Simulation summary

Bi(NO3)(SeO3) (No. 15) | r2SCAN+rVV10 | incompressibility K: 34.2 GPa